Computed values

compound, case, functional, remark, result
pristine α-Al₂O₃(0001), "ordered monolayer of the amine C12H27N (R-NH2 → RNH2*, R = dodecyl)", rev-vdW-DF2, this kind of calculation missed its lab check, "grafting density giving the lowest per-molecule energy (of 2.56, 3.41 and 5.11) 2.56 molecules/nm²"
bare monoclinic HfO₂(1̄11) substrate, "ordered monolayer of the carboxylic acid C9H18O2 (R-COOH → RCOO* + H*, R = octyl, H* on a surface anion)", r2SCAN+rVV10 on rev-vdW-DF2 geometries, this kind of calculation missed its lab check, packing density with the lower energy per molecule (2.29 vs. 4.58) 2.29 molecules/nm²
bare W(110) surface, "ordered monolayer of the sulfonic acid C4H10O3S (R-SO3H → RSO3* + ½ H2, R = butyl)", BEEF-vdW on rev-vdW-DF2 geometries, this kind of calculation missed its lab check, "grafting density giving the lowest per-molecule energy (of 3.54, 4.04 and 4.72) 4.04 molecules/nm²"
bare rutile TiO2(110), "ordered monolayer of the thiol C12H26S (R-SH → RS* + H*, R = dodecyl, H* on a surface anion)", BEEF-vdW on rev-vdW-DF2 geometries, "this kind of calculation missed its lab check; sensitive to the slab's thickness; at one density or more, not every molecule is bonded to the surface; at one density or more, protons moved, so the layer isn't quite the equation's product", "grafting density giving the lowest per-molecule energy (of 2.61, 3.49 and 5.23) 2.61 molecules/nm²"